Within r2SCAN meta-GGA, SrScRh$_6$B$_4$ [#47] is found to have a μ_0M_s of 0.020 T and a spin polarization at the Fermi level of 9 %.
Within r2SCAN meta-GGA, TaCoIrAl [#216] is found to have a μ_0M_s of 0.41 T.
Ni$_5$AlSe$_8$ [#216] was studied in r2SCAN meta-GGA, where its μ_0M_s equals 0.13 T and its spin polarization at the Fermi level equals 100 %.
Within r2SCAN meta-GGA, Na$_4$PuO$_4$(OH)$_3$·2H$_2$O [#2] is found to have a μ_0M_s of 0.051 T.
Co$_5$Rh [#12] was studied in r2SCAN meta-GGA, where its μ_0M_s equals 1.80 T and its spin polarization at the Fermi level equals -70 %.
Within r2SCAN meta-GGA, Li$_2$UNp$_2$S$_6$ [#12] is found to have a μ_0M_s of 0.45 T.
C$_2$H$_{12}$FeN$_{10}$O$_6$ [#2] was studied in r2SCAN+rVV10, where its μ_0M_s equals 0.17 T and its spin polarization at the Fermi level equals -100 %.
Within r2SCAN meta-GGA, NiCoSb$_2$S$_2$ [#4] is found to have a μ_0M_s of 0.11 T and a spin polarization at the Fermi level of 99 %.
Within r2SCAN+rVV10, Mn$_4$CrTe$_8$ [#12] is found to have a μ_0M_s of 0.63 T and a spin polarization at the Fermi level of 91 %.
KLiPuBr$_6$ [#163] was studied in r2SCAN+U, where its μ_0M_s equals 0.15 T.
Within r2SCAN+U, AgCuIrO$_4$ [#74] is found to have a μ_0M_s of 0.13 T and a spin polarization at the Fermi level of -73 %.
SrPaUS$_6$ [#163] was studied in r2SCAN+rVV10, where its μ_0M_s equals 0.046 T.
Y$_4$NiSb [#11] was studied in r2SCAN meta-GGA, where its μ_0M_s equals 0.056 T and its spin polarization at the Fermi level equals 16 %.
CuRhO$_3$ [#65] was studied in r2SCAN meta-GGA, where its μ_0M_s equals 0.18 T and its spin polarization at the Fermi level equals -71 %.
Within r2SCAN meta-GGA, Y$_3$ZrS$_6$ [#148] is found to have a μ_0M_s of 0.047 T and a spin polarization at the Fermi level of 93 %.
Within r2SCAN meta-GGA, HfNb3Ru4 [Pmmm] is found to have a μ_0M_s of 0.12 T and a spin polarization at the Fermi level of 50 %.